First-principles data

With ωB97X-D3(BJ), we obtain for the product complex of the gas-phase ligand exchange Hf(N(CH3)2)4 + AlI3 → Hf(N(CH3)2)3I + Al(N(CH3)2)I2 (singlet) a Al-N distance (bond that the reaction forms) of 1.89 Å and a Al-N Mayer bond order (bond that the reaction forms) of 0.76.
With B3LYP-D4/C-PCM, we obtain for TS2, oxidation of Al-N by H2O2 in water, cluster Al(OH)2(H2O)-NH2 (model of AlN) (3 further explicit waters, etchant at 1 mol/L, multistep oxidation; at this point: N-O forms, Al-N breaks, O-O breaks and H transfer) a Al-N distance (bond to the leaving group) of 2.565 Å and a magnitude of the imaginary frequency of 493 cm-1.
Calculations on the TS2 structure for aqueous-phase Al–N scission of Al(OH)F(H2O)-NHAl(OH)2(H2O) (a molecular model of AlN) by the HF2⁻ anion (3 further explicit waters, etchant at 1 mol/L, a path on which the metal first binds the new group; at this point: Al-F forms) with B3LYP-D4/C-PCM yield a Al-N distance (bond to the leaving group) of 1.954 Å, a magnitude of the imaginary frequency of 106 cm-1, a Al-F distance (forming bond) of 2.724 Å and an angle between the forming bond and the bond to the leaving group of 72 degrees.
Calculations on the product complex of the gas-phase ligand exchange Cu(iPr-amd) + AlI3 → CuI + Al(iPr-amd)I2 (singlet; iPr-amd: N,N'-diisopropylacetamidinate) with ωB97X-D3(BJ) yield a Al-N distance (bond that the reaction forms) of 1.87 Å and a Al-N Mayer bond order (bond that the reaction forms) of 1.64.